Computed values

Task: estimate the MACE-MPA-0 (machine-learned potential) result for Mn2CaNP (Cmcm).
Answer: formation energy -0.86 eV/atom

Q: What does PBEsol give for Al3AuSc2 (P3m1)?
A: The formation energy is -0.61 eV/atom.